DFT results

SiC, As migration by the interstitial mechanism, 3C, charge +1, unpaired electrons: 2
functional: HSE06
remark: If the spin changes on the way, to 0 unpaired electrons, the barrier in r2SCAN could be as low as 3.18 eV; If the spin changes on the way, to 0 unpaired electrons, the barrier in HSE06 could be as low as 3.10 eV; this method missed its lab check
activation energy for 3D migration: 3.33 eV

GeO2 (P3121), In migration by the interstitial mechanism, α-quartz, charge +3
functional: r2SCAN
E_m along [0 0 1]: 0.43 eV
upper-bound migration barrier for 3D percolation: 1.55 eV

β-gallium sesquioxide, diffusion of interstitial bromine, singly negative
functional: RPA+ on HSE06's orbitals
remark: In r2SCAN a form with the displaced host atom further from the guest, or the host further rearranged, lies up to 0.2 eV below the lowest compact form; r2SCAN's value in the smaller cell, where this and the later corrections are taken, differs from the larger cell's by 0.21 eV; this method missed its lab check
E_m along [0 1 0]: 0.74 eV

wurtzite aluminium nitride, diffusion of interstitial silicon, net charge 0
functional: r2SCAN
remark: this method missed its lab check
activation energy for migration in the (0 0 1) plane: 0.70 eV

zinc-blende aluminium arsenide, diffusion of interstitial potassium, singly positive
functional: RPA+ on r2SCAN's orbitals
activation energy for 3D migration: 1.33 eV

zinc-blende boron monoarsenide, diffusion of interstitial bromine, singly positive
functional: RPA+ on r2SCAN's orbitals
remark: this method missed its lab check
activation energy for 3D migration: 1.15 eV

SiO2 (P3221), Ar migration by the interstitial mechanism, α-quartz, charge 0
functional: HSE06
E_m along [0 0 1]: 0.14 eV

zircon-type hafnium(IV) silicate, diffusion of interstitial lanthanum, triply positive
functional: RPA+ on r2SCAN's orbitals
remark: this method missed its lab check
E_m along [0 0 1]: 2.06 eV